Computed values

We ran DFT-PBEsol on magnesium incorporated on the zinc sublattice (Mg_Zn) in tetragonal Zr2AuZn [I4/mmm] (1 out of 8) and found that its substitution energy is 0.57 eV.

When chlorine incorporated on the tellurium sublattice (Cl_Te) in trigonal La6IrTe2 [P31m] (1 out of 6) is calculated with optPBE-vdW (remark: doubtful: it includes the strain energy of another functional's geometry), the substitution energy is 0.26 eV.

We ran r²SCAN+rVV10 on arsenic incorporated on the magnesium sublattice (As_Mg) in magnesium oxide (1 out of 27) and found that its substitution energy is 9.03 eV.

When antimony incorporated on the polonium sublattice (Sb_Po) (site 2 of 2) in hexagonal Cs3PoSe [P-6] (1 out of 6) is calculated with DFT-r2SCAN (remark: doubtful: the run may have ended in a false, metastable or unconverged electronic or spin state), the substitution energy is 2.38 eV.

When phosphorus incorporated on the antimony sublattice (P_Sb) (8-fold site) in orthorhombic CaZn2Sb2 [Amm2] (1 out of 12) is calculated with DFT-PBEsol, the substitution energy is -0.25 eV.

When Al substituting for Fe in Heusler FeCo2Ge [Fm-3m] (1 in 8) is calculated with DFT-r2SCAN, the substitution energy is -0.38 eV.

We ran DFT-HSE06 on Pd substituting for Cu (next to 4 Cu, 2 Fe and 8 Hf) in Hf4FeCu3 [Pmmm] (1 in 12) (remark: doubtful: the cells may differ in a second way, such as a distortion that only some of them made, so their differences needn't come from the stated change) and found that its substitution energy is -1.50 eV.

We ran PET-OMAD-S (machine-learned potential) on tin incorporated on the magnesium sublattice (Sn_Mg) in monoclinic MgLa2Y [C2/m] (1 out of 8) and found that its substitution energy is -2.02 eV.

We ran DFT-r2SCAN on scandium incorporated on the tantalum sublattice (Sc_Ta) in orthorhombic lanthanum tantalate [Cmc21] (1 out of 4) and found that its substitution energy is 4.09 eV.

When arsenic incorporated on the oxygen sublattice (As_O) in tetragonal MgCdZn2O4 [I-4] (1 out of 16) is calculated with DFT-PBEsol, the substitution energy is 5.06 eV.

When barium incorporated on the cesium sublattice (Ba_Cs) in monoclinic CsPbAs [Cm] (1 out of 12) is calculated with DFT-r2SCAN, the substitution energy is -0.36 eV.

We ran DFT-r2SCAN on germanium incorporated on the oxygen sublattice (Ge_O) (next to 2 Sn) in lanthanum stannate pyrochlore (1 out of 28) and found that its substitution energy is 9.14 eV.

When antimony incorporated on the sulfur sublattice (Sb_S) (site 3 of 5) in monoclinic Hf4NbS10 [C2/m] (1 out of 30) is calculated with r²SCAN+D3(BJ)-ATM (remark: doubtful: the cells may differ in a second way, such as a distortion that only some of them made, so their differences needn't come from the stated change), the substitution energy is 2.63 eV.

When Te substituting for Sn in α-SnO [P4/nmm] (1 in 16) is calculated with mBEEF (remark: doubtful: it includes the strain energy of another functional's geometry), the substitution energy is 3.10 eV.

We ran PET-MAD-S 1.6 (machine-learned potential) on iodine incorporated on the tellurium sublattice (I_Te) (site 2 of 3) in monoclinic Cd2ZnTe3 [Cc] (1 out of 18) and found that its substitution energy is 0.15 eV.

We ran DFT-PBEsol on selenium incorporated on the tellurium sublattice (Se_Te) in orthorhombic Sc5Si2Te [Fmmm] (1 out of 4) and found that its substitution energy is -0.34 eV.

When lead incorporated on the gallium sublattice (Pb_Ga) in orthorhombic GaAlB2As4 [Amm2] (1 out of 4) is calculated with DFT-HSE06 (remark: doubtful: it includes the strain energy of another functional's geometry), the substitution energy is 3.02 eV.

When vanadium incorporated on the titanium sublattice (site 2 of 2) in orthorhombic TiTaRu2 [Cmmm] (1 out of 6) is calculated with SCAN+rVV10 (remark: doubtful: it includes the strain energy of another functional's geometry), the substitution energy is 1.37 eV.

When lithium incorporated on the titanium sublattice (Li_Ti) in L12 TiPd3 [Pm-3m] (1 out of 8) is calculated with MACE-MPA-0 (machine-learned potential), the substitution energy is 0.74 eV.

We ran DFT-r2SCAN on cadmium incorporated on the silver sublattice (Cd_Ag) in rhombohedral silver indium selenide [R-3m] (1 out of 7) and found that its substitution energy is -0.98 eV.

We ran DFT-PBEsol on Au substituting for Ag (site 1 of 3) in Pt3Ag5 [R-3m] (1 in 20) and found that its substitution energy is -0.03 eV.

We ran MACE-MPA-0 (machine-learned potential) on silicon incorporated on the tin sublattice (Si_Sn) in trigonal IrSn [P-3m1] (1 out of 18) and found that its substitution energy is -0.78 eV.

We ran DFT-HSE06 on Bi substituting for Nb in Ca5NbN4F2 [Amm2] (1 in 4) (remark: doubtful: it includes the strain energy of another functional's geometry) and found that its substitution energy is 5.47 eV.

When Zn substituting for V in L10 VIr [P4/mmm] (1 in 16) is calculated with PET-OMAD-S (machine-learned potential), the substitution energy is 0.67 eV.

We ran r²SCAN+rVV10+SOC on magnesium incorporated on the indium sublattice (Mg_In) in tetragonal LaAuZn2In [I-4m2] (1 out of 5) (remark: doubtful: it includes the strain energy of another functional's geometry) and found that its substitution energy is 0.43 eV.

We ran r²SCAN+D4 on indium incorporated on the zinc sublattice (In_Zn) in triclinic ZnN6 [P1] (1 out of 4) and found that its substitution energy is 1.52 eV.

When sulfur incorporated on the tellurium sublattice (S_Te) (site 7 of 7) in trigonal Bi3Sb3Se2Te7 [P3m1] (1 out of 21) is calculated with optB88-vdW (remark: doubtful: it includes the strain energy of another functional's geometry), the substitution energy is -0.32 eV.

We ran MS0 on Sb substituting for Ir in CaIrO3 [P6322] (1 in 6) (remark: doubtful: it includes the strain energy of another functional's geometry) and found that its substitution energy is -2.18 eV.

We ran DFT-PBEsol on P substituting for Ge in half-Heusler ZrNiGe [F-43m] (1 in 8) and found that its substitution energy is -0.23 eV.

When C substituting for P (site 1 of 2) in Al3PAs2 [Pm] (1 in 8) is calculated with MACE-MPA-0+D3(BJ) (machine-learned potential), the substitution energy is 2.08 eV.

When magnesium incorporated on the sulfur sublattice (Mg_S) (site 1 of 3) in triclinic Cu2C3S3 [P-1] (1 out of 12) is calculated with PET-OMat-S (machine-learned potential), the substitution energy is 0.85 eV.

When Ga substituting for W in NbW2MoS8 [Imm2] (1 in 4) is calculated with rev-vdW-DF2 (remark: doubtful: it includes the strain energy of another functional's geometry), the substitution energy is 4.48 eV.